DFT results

Q: What does MACE-MPA-0 (machine-learned potential) give for Te substituting for Se (next to 2 Cd and 2 Zn) in CdZn3Se4 (Amm2) (1 in 16)?
A: The ΔE_sub is 0.76 eV.

Q: What does WC give for Cl substituting for N in zinc-blende GaN (F-43m) (1 in 16) (remark: doubtful: it includes the strain energy of another functional's geometry)?
A: The ΔE_sub is 3.67 eV.

Q: What does DFT (PBEsol) give for Cd_Al (4-fold site) in Al5Ba5In (P-6m2, #187) (1 in 15)?
A: The ΔE_sub is 0.15 eV.

Q: What does optB86b-vdW give for Ge_In (site 2 of 6) in AsIn6NP4 (P3m1, #156) (1 in 18) (remark: doubtful: it includes the strain energy of another functional's geometry)?
A: The ΔE_sub is 0.61 eV.

Q: What does r²SCAN+SOC give for Mg_In in InSb2Sn (R-3m, #166) (1 in 7) (remark: doubtful: it includes the strain energy of another functional's geometry)?
A: The ΔE_sub is -0.21 eV.

Task: estimate the SevenNet-0 (machine-learned potential) result for Te substituting for As (site 4 of 4) in AlB3As4 (R3m) (1 in 16).
Answer: ΔE_sub 0.68 eV

Task: estimate the DFT-LDA result for As_S in Cu2S2SiTe2Zn (C2, #5) (1 in 8) (remark: doubtful: it includes the strain energy of another functional's geometry).
Answer: ΔE_sub 1.48 eV

Q: What does N12 give for Al substituting for Si (5-fold site) in MgLa2Cu4Si3 (C222) (1 in 9)?
A: The ΔE_sub is 1.02 eV.

Task: estimate the r2SCAN meta-GGA result for Mg_Ti in rhombohedral BaO3Ti (1 in 7).
Answer: ΔE_sub 5.92 eV

Q: What does HSE06 hybrid DFT give for As substituting for Sb in AgSbO3 (C2/m) (1 in 6)?
A: The ΔE_sub is 0.74 eV.

Task: estimate the DFT (PBEsol) result for Ge_Ga in CrGa2Pt9 (P4/mmm, #123) (1 in 8).
Answer: ΔE_sub 0.75 eV

Q: What does optB86b-vdW give for Cu_Ru in Al4Ni2RhRu (P4/mmm, #123) (1 in 4) (remark: doubtful: it includes the strain energy of another functional's geometry)?
A: The ΔE_sub is 0.88 eV.